We ran PBEsol on the Ti₄VIr₃ (100) surface [I4/mmm] (thickness t = 8.7 Å) and found that its DOS within ~0.2 eV of EF is 0.857 states/eV per atom, its DOS spin polarization near EF is -3.34 % and its maximum spin magnetic moment on a single atom is 2.071 μ_B.
When BiSeO3Cl [P212121] is calculated with r²SCAN, the formation energy per atom is -1.10 eV per atom.